Sc$_{6}$Ge$_{2}$PTe$_{3}$ (space group C2/m, No. 12)
functional: r²SCAN
lattice constant a: 6.894 Å
lattice constant b: 11.94 Å
lattice constant c: 7.055 Å

HfTaNb (space group P3m1, No. 156), vanadium on the Nb site, substituted fraction x = 1/9
functional: r²SCAN
lattice constant a: 4.719 Å
lattice constant c: 2.973 Å
mean distance from the doped site to its 14 nearest neighbours: 3.111 Å
change in volume per atom: -0.754 %

Zr$_{5}$Ru (space group P4/mmm, No. 123), Hf on the Zr site (site 3 of 3), substituted fraction x = 1/20
functional: r²SCAN
lattice constant a: 3.261 Å
lattice constant c: 11.97 Å
mean distance from the doped site to its 12 nearest neighbours: 3.195 Å
change in volume per atom: -0.158 %

SrSnSeTe (space group Pmm2, No. 25), Ag on the Sr site, substituted fraction x = 1/8
functional: r²SCAN
lattice constant a: 4.449 Å
lattice constant b: 6.284 Å
lattice constant c: 4.783 Å
mean distance from the doped site to its 6 nearest neighbours: 3.272 Å
change in volume per atom: -1.341 %

YScRhNi (space group F$\bar{4}$3m, No. 216)
functional: r²SCAN
lattice constant a: 6.593 Å

Au$_{5}$In$_{3}$ (space group Cmcm, No. 63), Sn on the In site (7-fold site), substituted fraction x = 1/12
functional: PBEsol
lattice constant a: 8.493 Å
lattice constant b: 7.319 Å
lattice constant c: 10.17 Å
mean distance from the doped site to its 7 nearest neighbours: 2.877 Å
change in volume per atom: 0.528 %

Ca2Pt5P2 (space group P4/mmm)
functional: r²SCAN
lattice constant a: 4.135 Å
lattice constant c: 8.732 Å

ScAl$_{2}$B$_{3}$N$_{6}$ (space group Cm, No. 8), Ge on the Al site (site 2 of 2), substituted fraction x = 1/6
functional: HSE06
lattice constant a: 11.04 Å
lattice constant b: 2.848 Å
lattice constant c: 6.699 Å
mean distance from the doped site to its 4 nearest neighbours: 1.844 Å
change in volume per atom: 0.328 %

Pt$_{7}$Cu (space group Fm$\bar{3}$m, No. 225), Al on the Pt site (next to 12 Pt), substituted fraction x = 1/28
functional: PBEsol
lattice constant a: 7.753 Å
mean distance from the doped site to its 12 nearest neighbours: 2.709 Å
change in volume per atom: -0.350 %

SrZrO3 (space group Pnma), Ge substituting for O (site 1 of 2), 1 in 24
functional: HSE06
lattice constant a: 5.806 Å
lattice constant b: 8.592 Å
lattice constant c: 5.790 Å
mean distance from the doped site to its 2 nearest neighbours: 2.566 Å
change in volume per atom: 4.733 %

In$_{2}$Ga$_{5}$Sb$_{7}$ (space group P1, No. 1), Sn on the Sb site (site 5 of 7), substituted fraction x = 1/14
functional: r²SCAN
lattice constant a: 4.384 Å
lattice constant b: 7.652 Å
lattice constant c: 13.37 Å
mean distance from the doped site to its 4 nearest neighbours: 2.641 Å
change in volume per atom: -0.071 %

Al$_{3}$PAs$_{2}$ (space group P6$_{3}$mc, No. 186), Ge on the As site (site 1 of 2), substituted fraction x = 1/16
functional: r²SCAN
lattice constant a: 3.954 Å
lattice constant c: 19.61 Å
mean distance from the doped site to its 4 nearest neighbours: 2.462 Å
change in volume per atom: 0.186 %

Sc3BiTe2 (space group Immm)
functional: r²SCAN
lattice constant a: 4.194 Å
lattice constant b: 5.924 Å
lattice constant c: 12.58 Å
density: 6.366 g/cm³
mean distance to the nearest neighbour: 2.962 Å
shortest distance between two atoms: 2.962 Å

pentatitanium trisilicide (Ti$_{5}$Si$_{3}$) (space group P6$_{3}$/mcm, No. 193), Lu on the Ti site (8-fold site), substituted fraction x = 1/20
functional: r²SCAN
lattice constant a: 7.481 Å
lattice constant c: 5.174 Å
mean distance from the doped site to its 8 nearest neighbours: 2.708 Å
change in volume per atom: 2.221 %

Ba$_{2}$Cu$_{2}$Cd$_{2}$S$_{5}$ (space group C2/m, No. 12)
functional: HSE06
lattice constant a: 14.68 Å
lattice constant b: 4.119 Å
lattice constant c: 9.286 Å
density: 5.080 g/cm³
mean distance to the nearest neighbour: 2.533 Å
β of the conventional cell: 113.7 °

strontium orthosilicate (Sr$_{2}$SiO$_{4}$) (space group I4/mmm, No. 139)
functional: HSE06
lattice constant a: 3.703 Å
lattice constant c: 12.24 Å
density: 5.288 g/cm³
mean distance to the nearest neighbour: 2.027 Å
mean distance from Si to its 6 nearest neighbours: 1.831 Å
lab value: Sr2SiO4 (orthorhombic, Pnma): density = 4.5 g/cm³ (298 K)

HfN (space group P63/mmc)
functional: r²SCAN
lattice constant a: 3.144 Å
lattice constant c: 5.427 Å
density: 13.76 g/cm³
mean distance to the nearest neighbour: 2.266 Å
shortest distance between two atoms: 2.266 Å
lab value: HfN (Fm-3m): density = 13840 kg/m³

Bi$_{2}$SbSe$_{3}$ (space group P$\bar{3}$m1, No. 164), As on the Bi site (site 2 of 2), substituted fraction x = 1/12
functional: r²SCAN+D3(BJ)
lattice constant a: 4.145 Å
lattice constant c: 23.59 Å
mean distance from the doped site to its 6 nearest neighbours: 2.848 Å
change in volume per atom: -0.923 %

HgRhF$_{6}$ (space group R$\bar{3}$, No. 148), Sb on the Hg site, substituted fraction x = 1/4
functional: r²SCAN
lattice constant a: 5.145 Å
lattice constant c: 14.73 Å
mean distance from the doped site to its 6 nearest neighbours: 2.193 Å
change in volume per atom: 0.598 %

CoCuO$_{3}$ (space group R$\bar{3}$, No. 148)
functional: r²SCAN
lattice constant a: 4.832 Å
lattice constant c: 13.29 Å

YTaN2 (space group R-3m)
functional: r²SCAN
lattice constant a: 3.234 Å
lattice constant c: 16.10 Å
density: 10.17 g/cm³
mean distance to the nearest neighbour: 2.257 Å
shortest distance between two atoms: 2.210 Å

Sn$_{2}$In$_{3}$AuS$_{8}$ (space group R3m, No. 160)
functional: r²SCAN
lattice constant a: 7.954 Å
lattice constant c: 18.12 Å

V (space group Im-3m), Lu substituting for V, 1 in 32
functional: PBEsol
lattice constant a: 2.983 Å
mean distance from the doped site to its 8 nearest neighbours: 2.718 Å
change in volume per atom: 2.378 %

Pd$_{6}$SnTe$_{2}$ (space group P31m, No. 157)
functional: PBEsol
lattice constant a: 7.423 Å
lattice constant c: 3.251 Å